Simulation summary

| compound | symmetry | case | method | remark | result |
|---|---|---|---|---|---|
| RhLaC₂ | P4₁ | mobile electrons | r²SCAN + spin-orbit coupling | The undoped crystal's own electrons and holes change the coefficient by 10 μV/K or more up to 10²⁰ per cm³ at 300 K, up to 10²¹ at 600 K and up to 10²¹ at 900 K, and the second set's often at heavier doping and lower temperature too. Those values, of which some even have their sign reversed, hang on the gap, and on giving electrons and holes the same relaxation time. r2SCAN can close a real gap. HSE06 gives these bands a gap of 0.19 eV | thermoelectric power at 300 K and a carrier density of 1e+18 cm⁻³ 33 μV/K; thermoelectric power at 300 K and a carrier density of 1e+19 cm⁻³ 20 μV/K; thermoelectric power at 300 K and a carrier density of 1e+20 cm⁻³ -79 μV/K; thermoelectric power at 300 K and a carrier density of 1e+21 cm⁻³ -75 μV/K |
| xenotime TbPO₄ | - | mobile electrons | HSE06 hybrid DFT | - | thermoelectric power at 300 K and a carrier density of 1e+18 cm⁻³ -667 μV/K; thermoelectric power at 300 K and a carrier density of 1e+19 cm⁻³ -469 μV/K; thermoelectric power at 300 K and a carrier density of 1e+20 cm⁻³ -275 μV/K; thermoelectric power at 300 K and a carrier density of 1e+21 cm⁻³ -108 μV/K |
| Pb₂OF₂ | P4₂/nmc | positive charge carriers (holes) | HSE06 + spin-orbit coupling | - | thermoelectric power at 300 K and a carrier density of 1e+18 cm⁻³ 715 μV/K; thermoelectric power at 300 K and a carrier density of 1e+19 cm⁻³ 517 μV/K; thermoelectric power at 300 K and a carrier density of 1e+20 cm⁻³ 322 μV/K; thermoelectric power at 300 K and a carrier density of 1e+21 cm⁻³ 148 μV/K |
| SrCl₂·6H₂O | P321 | mobile electrons | HSE06 + spin-orbit coupling | - | thermoelectric power at 300 K and a carrier density of 1e+18 cm⁻³ -394 μV/K; thermoelectric power at 300 K and a carrier density of 1e+19 cm⁻³ -204 μV/K; thermoelectric power at 300 K and a carrier density of 1e+20 cm⁻³ -64 μV/K |
| In3HfF7 | Cm | electrons | HSE06 + spin-orbit coupling | - | thermoelectric power at 300 K and a carrier density of 1e+18 cm⁻³ -526 μV/K; thermoelectric power at 300 K and a carrier density of 1e+19 cm⁻³ -329 μV/K; thermoelectric power at 300 K and a carrier density of 1e+20 cm⁻³ -141 μV/K; thermoelectric power at 300 K and a carrier density of 1e+21 cm⁻³ -32 μV/K |
| ZrCu₂TeSeS | C2/m | mobile electrons | r²SCAN + spin-orbit coupling | The undoped crystal's own electrons and holes change the coefficient by 10 μV/K or more up to 10¹⁸ per cm³ at 300 K, up to 10¹⁹ at 600 K and up to 10²⁰ at 900 K, and the second set's often at heavier doping and lower temperature too. Those values, of which some even have their sign reversed, hang on the gap, and on giving electrons and holes the same relaxation time. r2SCAN usually makes a gap too narrow. HSE06 gives these bands a gap of 0.70 eV | thermoelectric power at 300 K and a carrier density of 1e+18 cm⁻³ -483 μV/K; thermoelectric power at 300 K and a carrier density of 1e+19 cm⁻³ -304 μV/K; thermoelectric power at 300 K and a carrier density of 1e+20 cm⁻³ -128 μV/K; thermoelectric power at 300 K and a carrier density of 1e+21 cm⁻³ -18 μV/K |
| TiHf₃Sr₄O₁₂ | P1̄ | mobile electrons | r²SCAN + spin-orbit coupling | - | thermoelectric power at 300 K and a carrier density of 1e+18 cm⁻³ -547 μV/K; thermoelectric power at 300 K and a carrier density of 1e+19 cm⁻³ -349 μV/K; thermoelectric power at 300 K and a carrier density of 1e+20 cm⁻³ -153 μV/K; thermoelectric power at 300 K and a carrier density of 1e+21 cm⁻³ -22 μV/K |
| half-Heusler IrTiSb | - | mobile electrons | r²SCAN + spin-orbit coupling | The undoped crystal's own electrons and holes change the coefficient by 10 μV/K or more up to 10¹⁹ per cm³ at 900 K, and the second set's often at heavier doping and lower temperature too. Those values hang on the gap, and on giving electrons and holes the same relaxation time. HSE06 gives these bands a gap of 1.59 eV | thermoelectric power at 300 K and a carrier density of 1e+18 cm⁻³ -542 μV/K; thermoelectric power at 300 K and a carrier density of 1e+19 cm⁻³ -346 μV/K; thermoelectric power at 300 K and a carrier density of 1e+20 cm⁻³ -165 μV/K; thermoelectric power at 300 K and a carrier density of 1e+21 cm⁻³ -71 μV/K |
| Sb₂SeS₂ | R3̄m | positive charge carriers (holes) | HSE06 + spin-orbit coupling | - | thermoelectric power at 300 K and a carrier density of 1e+18 cm⁻³ 579 μV/K; thermoelectric power at 300 K and a carrier density of 1e+19 cm⁻³ 385 μV/K; thermoelectric power at 300 K and a carrier density of 1e+20 cm⁻³ 208 μV/K; thermoelectric power at 300 K and a carrier density of 1e+21 cm⁻³ 71 μV/K |
| La₅B₄N₉ | Pbcm | mobile electrons | r²SCAN + spin-orbit coupling | - | thermoelectric power at 300 K and a carrier density of 1e+18 cm⁻³ -594 μV/K; thermoelectric power at 300 K and a carrier density of 1e+19 cm⁻³ -397 μV/K; thermoelectric power at 300 K and a carrier density of 1e+20 cm⁻³ -208 μV/K; thermoelectric power at 300 K and a carrier density of 1e+21 cm⁻³ -50 μV/K |
| Ag2CuSbSe4 | I-42m | holes | r²SCAN + spin-orbit coupling | The undoped crystal's own electrons and holes change the coefficient by 10 μV/K or more up to 10²⁰ per cm³ at 300 K, up to 10²¹ at 600 K and up to 10²¹ at 900 K, and the second set's often at heavier doping and lower temperature too. Those values hang on the overlap, and on giving electrons and holes the same relaxation time. r2SCAN can close a real gap | thermoelectric power at 300 K and a carrier density of 1e+18 cm⁻³ 13 μV/K; thermoelectric power at 300 K and a carrier density of 1e+19 cm⁻³ 14 μV/K; thermoelectric power at 300 K and a carrier density of 1e+20 cm⁻³ 19 μV/K; thermoelectric power at 300 K and a carrier density of 1e+21 cm⁻³ 46 μV/K |
| Hg₂GeO₄ | Fddd | mobile electrons | HSE06 + spin-orbit coupling | - | thermoelectric power at 300 K and a carrier density of 1e+18 cm⁻³ -379 μV/K; thermoelectric power at 300 K and a carrier density of 1e+19 cm⁻³ -190 μV/K; thermoelectric power at 300 K and a carrier density of 1e+20 cm⁻³ -57 μV/K |
| Zn2AlO2N | Cmc21 | electrons | r²SCAN + spin-orbit coupling | - | thermoelectric power at 300 K and a carrier density of 1e+18 cm⁻³ -329 μV/K; thermoelectric power at 300 K and a carrier density of 1e+19 cm⁻³ -148 μV/K; thermoelectric power at 300 K and a carrier density of 1e+20 cm⁻³ -41 μV/K |
| cubic SrF2 | Fm-3m | electrons | HSE06 + spin-orbit coupling | - | thermoelectric power at 300 K and a carrier density of 1e+18 cm⁻³ -410 μV/K; thermoelectric power at 300 K and a carrier density of 1e+19 cm⁻³ -218 μV/K; thermoelectric power at 300 K and a carrier density of 1e+20 cm⁻³ -71 μV/K |
| Bi₄Te₃Se₃ | R3m | mobile electrons | HSE06 + spin-orbit coupling | - | thermoelectric power at 300 K and a carrier density of 1e+18 cm⁻³ -222 μV/K; thermoelectric power at 300 K and a carrier density of 1e+19 cm⁻³ -165 μV/K; thermoelectric power at 300 K and a carrier density of 1e+20 cm⁻³ -44 μV/K |
| Sr₃Te₄O₁₁ | P1̄ | positive charge carriers (holes) | HSE06 + spin-orbit coupling | - | thermoelectric power at 300 K and a carrier density of 1e+18 cm⁻³ 704 μV/K; thermoelectric power at 300 K and a carrier density of 1e+19 cm⁻³ 506 μV/K; thermoelectric power at 300 K and a carrier density of 1e+20 cm⁻³ 310 μV/K; thermoelectric power at 300 K and a carrier density of 1e+21 cm⁻³ 125 μV/K |
| MgS | R3m | positive charge carriers (holes) | r²SCAN + spin-orbit coupling | - | thermoelectric power at 300 K and a carrier density of 1e+18 cm⁻³ 640 μV/K; thermoelectric power at 300 K and a carrier density of 1e+19 cm⁻³ 443 μV/K; thermoelectric power at 300 K and a carrier density of 1e+20 cm⁻³ 256 μV/K; thermoelectric power at 300 K and a carrier density of 1e+21 cm⁻³ 120 μV/K |
| SnBaGe₃O₉ | P6̄c2 | positive charge carriers (holes) | HSE06 + spin-orbit coupling | - | thermoelectric power at 300 K and a carrier density of 1e+18 cm⁻³ 725 μV/K; thermoelectric power at 300 K and a carrier density of 1e+19 cm⁻³ 526 μV/K; thermoelectric power at 300 K and a carrier density of 1e+20 cm⁻³ 328 μV/K; thermoelectric power at 300 K and a carrier density of 1e+21 cm⁻³ 133 μV/K |
| antifluorite Mg₂C | - | mobile electrons | HSE06 + spin-orbit coupling | - | thermoelectric power at 300 K and a carrier density of 1e+18 cm⁻³ -422 μV/K; thermoelectric power at 300 K and a carrier density of 1e+19 cm⁻³ -230 μV/K; thermoelectric power at 300 K and a carrier density of 1e+20 cm⁻³ -78 μV/K |
| SrBa₂F₆ | Immm | positive charge carriers (holes) | HSE06 + spin-orbit coupling | The holes are so heavy that they may hop rather than move in bands, which the calculation assumes | thermoelectric power at 300 K and a carrier density of 1e+18 cm⁻³ 813 μV/K; thermoelectric power at 300 K and a carrier density of 1e+19 cm⁻³ 615 μV/K; thermoelectric power at 300 K and a carrier density of 1e+20 cm⁻³ 416 μV/K; thermoelectric power at 300 K and a carrier density of 1e+21 cm⁻³ 219 μV/K |
| Ga₂CaTeO₆ | C2/c | mobile electrons | r²SCAN + spin-orbit coupling | - | thermoelectric power at 300 K and a carrier density of 1e+18 cm⁻³ -645 μV/K; thermoelectric power at 300 K and a carrier density of 1e+19 cm⁻³ -447 μV/K; thermoelectric power at 300 K and a carrier density of 1e+20 cm⁻³ -252 μV/K; thermoelectric power at 300 K and a carrier density of 1e+21 cm⁻³ -69 μV/K |
| MgCu₂Se₂ | R3̄m | mobile electrons | HSE06 + spin-orbit coupling | - | thermoelectric power at 300 K and a carrier density of 1e+18 cm⁻³ -221 μV/K; thermoelectric power at 300 K and a carrier density of 1e+19 cm⁻³ -75 μV/K |
| alpha-Y2Si2O7 | P-1 | holes | HSE06 + spin-orbit coupling | The holes are so heavy that they may hop rather than move in bands, which the calculation assumes | thermoelectric power at 300 K and a carrier density of 1e+18 cm⁻³ 714 μV/K; thermoelectric power at 300 K and a carrier density of 1e+19 cm⁻³ 515 μV/K; thermoelectric power at 300 K and a carrier density of 1e+20 cm⁻³ 316 μV/K; thermoelectric power at 300 K and a carrier density of 1e+21 cm⁻³ 115 μV/K |
| NbGaO₄ | C2/m | positive charge carriers (holes) | r²SCAN + spin-orbit coupling | - | thermoelectric power at 300 K and a carrier density of 1e+18 cm⁻³ 750 μV/K; thermoelectric power at 300 K and a carrier density of 1e+19 cm⁻³ 552 μV/K; thermoelectric power at 300 K and a carrier density of 1e+20 cm⁻³ 353 μV/K; thermoelectric power at 300 K and a carrier density of 1e+21 cm⁻³ 158 μV/K |
| Ag3TiF7 | R3m | holes | HSE06 + spin-orbit coupling | The holes are so heavy that they may hop rather than move in bands, which the calculation assumes | thermoelectric power at 300 K and a carrier density of 1e+18 cm⁻³ 860 μV/K; thermoelectric power at 300 K and a carrier density of 1e+19 cm⁻³ 661 μV/K; thermoelectric power at 300 K and a carrier density of 1e+20 cm⁻³ 463 μV/K; thermoelectric power at 300 K and a carrier density of 1e+21 cm⁻³ 265 μV/K |
| AlBiTeO₆ | P312 | mobile electrons | r²SCAN + spin-orbit coupling | - | thermoelectric power at 300 K and a carrier density of 1e+18 cm⁻³ -458 μV/K; thermoelectric power at 300 K and a carrier density of 1e+19 cm⁻³ -265 μV/K; thermoelectric power at 300 K and a carrier density of 1e+20 cm⁻³ -114 μV/K; thermoelectric power at 300 K and a carrier density of 1e+21 cm⁻³ -40 μV/K |
| ZnPSeS₂ | C2/m | positive charge carriers (holes) | r²SCAN + spin-orbit coupling | - | thermoelectric power at 300 K and a carrier density of 1e+18 cm⁻³ 572 μV/K; thermoelectric power at 300 K and a carrier density of 1e+19 cm⁻³ 375 μV/K; thermoelectric power at 300 K and a carrier density of 1e+20 cm⁻³ 190 μV/K; thermoelectric power at 300 K and a carrier density of 1e+21 cm⁻³ 45 μV/K |
| Ga₃BN₄ | Cm | positive charge carriers (holes) | r²SCAN + spin-orbit coupling | - | thermoelectric power at 300 K and a carrier density of 1e+18 cm⁻³ 498 μV/K; thermoelectric power at 300 K and a carrier density of 1e+19 cm⁻³ 303 μV/K; thermoelectric power at 300 K and a carrier density of 1e+20 cm⁻³ 128 μV/K; thermoelectric power at 300 K and a carrier density of 1e+21 cm⁻³ 57 μV/K |
| RhSi | P21/c | electrons | HSE06 + spin-orbit coupling | - | thermoelectric power at 300 K and a carrier density of 1e+18 cm⁻³ -4 μV/K; thermoelectric power at 300 K and a carrier density of 1e+19 cm⁻³ -5 μV/K; thermoelectric power at 300 K and a carrier density of 1e+20 cm⁻³ -8 μV/K; thermoelectric power at 300 K and a carrier density of 1e+21 cm⁻³ -46 μV/K |
| orthorhombic BaH₂ | - | positive charge carriers (holes) | HSE06 + spin-orbit coupling | - | thermoelectric power at 300 K and a carrier density of 1e+18 cm⁻³ 607 μV/K; thermoelectric power at 300 K and a carrier density of 1e+19 cm⁻³ 409 μV/K; thermoelectric power at 300 K and a carrier density of 1e+20 cm⁻³ 214 μV/K; thermoelectric power at 300 K and a carrier density of 1e+21 cm⁻³ 57 μV/K |
| Cd₄NaP₃ | R3̄m | positive charge carriers (holes) | r²SCAN + spin-orbit coupling | The undoped crystal's own electrons and holes change the coefficient by 10 μV/K or more up to 10¹⁸ per cm³ at 600 K and up to 10¹⁹ at 900 K, and the second set's often at heavier doping and lower temperature too. Those values, of which some even have their sign reversed, hang on the gap, and on giving electrons and holes the same relaxation time. r2SCAN usually makes a gap too narrow. HSE06 gives these bands a gap of 0.65 eV | thermoelectric power at 300 K and a carrier density of 1e+18 cm⁻³ 486 μV/K; thermoelectric power at 300 K and a carrier density of 1e+19 cm⁻³ 294 μV/K; thermoelectric power at 300 K and a carrier density of 1e+20 cm⁻³ 123 μV/K; thermoelectric power at 300 K and a carrier density of 1e+21 cm⁻³ 38 μV/K |
| K₃YB₂O₆ | Pnnm | mobile electrons | r²SCAN + spin-orbit coupling | - | thermoelectric power at 300 K and a carrier density of 1e+18 cm⁻³ -423 μV/K; thermoelectric power at 300 K and a carrier density of 1e+19 cm⁻³ -231 μV/K; thermoelectric power at 300 K and a carrier density of 1e+20 cm⁻³ -78 μV/K |